First-principles data

HLE16 run on orthorhombic LaCuS2 (Pnma, No. 62), (1 0 0) facet, 7.2 Å film finished: ionization energy = 6.70 eV
PBEsol run on Sn2O3, Sb_{Sn} (6-fold site) in a sheet, 1 in 12 finished: ionization energy = 4.21 eV
rMS-RPBEl run on KNaZnSe2, slab model of the (001) surface, about 8 Å thick (on the ordered crystal's own axes) finished: ionization energy = 4.54 eV
PBEsol run on RbSr2TaO5 (Immm), (010) surface, 9.4 Å film finished: ionization energy = 4.84 eV
HSEsol run on trigonal P (P-3m1, No. 164), two-dimensional crystal, 3 layers finished: ionization energy = 5.74 eV
HSE06 run on monoclinic Sr2Bi2O2Se3 (C2/m, No. 12), (0 1 0) facet, 8.1 Å film finished: ionization energy = 4.91 eV
HSE06 run on orthorhombic Rb2PdSe2 (Immm, No. 71), (1 0 0) facet, 7.6 Å film finished: ionization energy = 2.98 eV
HSE06 run on SnGe2 (I41/amd), (001) surface, 18.0 Å film, hydrogen-capped finished: ionization energy = 4.62 eV
HISS run on tetragonal Be3ZnO4 (I-42m, No. 121), (1 0 0) facet, 4.0 Å film (remark: doubtful: the cells may differ in a second way, such as a distortion that only some of them made, so their differences needn't come from the stated change) finished: ionization energy = 7.93 eV
r2SCAN+rVV10 run on AgCoCl3, V_{Cl}^{0} (site 1 of 3) in a sheet, 20-atom cell (remark: not the ground state; doubtful) finished: ionization energy = 6.16 eV
r2SCAN+D3(BJ) run on delafossite ScAgO2 (R-3m), (11-20) surface, 4.8 Å film finished: ionization energy = 4.80 eV
HSE06@PBE run on tetragonal TlS (I4/mcm), (101) surface, 10.2 Å film finished: ionization energy = 5.40 eV